Simulation summary

Crystal, Functional, Remark, Result
amorphous Ge50Sn15S35, r2SCAN+rVV10, a learned potential made the glass, density (d) 4.551 g/cm3; modulus of elasticity 49.9 GPa; mean coordination number ⟨r⟩ 3.35; mean bond length ⟨d⟩ 2.495 Å; energy of formation -0.113 eV atom⁻¹
amorphous tantalum silicon oxide (Si/(Ta+Si) = 0.36), r2SCAN+rVV10, a learned potential made the glass, density (d) 5.520 g/cm3; modulus of elasticity 72.8 GPa; mean cation coordination number 4.88; mean bond length ⟨d⟩ 1.843 Å; energy of formation -2.99 eV atom⁻¹
amorphous Si80Y14Mg6 oxynitride with 50% N, r2SCAN+rVV10, a learned potential made the glass, density (d) 3.191 g/cm3; modulus of elasticity 144 GPa; mean cation coordination number 4.30; mean bond length ⟨d⟩ 1.847 Å; energy of formation -2.09 eV atom⁻¹
"a-SiBCaON (24.2 at.% Si, 12.7 at.% B, 5.5 at.% Ca, 26.5 at.% O and 31.1 at.% N)", r2SCAN+rVV10, a learned potential made the glass, density (d) 2.580 g/cm3; modulus of elasticity 112 GPa; mean cation coordination number 3.93; mean bond length ⟨d⟩ 1.789 Å; energy of formation -1.85 eV atom⁻¹